First-principles data

[RPBE-D3//r²SCAN+rVV10] benzaldehyde adsorbed on amorphous SiO2 with 4.1 Si-CH3 per nm², adsorbed without dissociation, 0.69/nm² (remark: not checked against measurements; one small patch, and a learned potential made the glass; at best metastable, as a reacted form is lower in r2SCAN+rVV10): E_slab+ads − E_slab − E_ads,free = -0.62 eV